B on Ru's site in amorphous Ru80P20 (mean over sites) was studied in RPBE on r²SCAN geometries (remark: not checked against measurements; a learned potential made the glass; sites were chosen for an easy hop of the host's atom), where its hopping barrier to a neighbouring vacant Ru site equals 0.82 eV.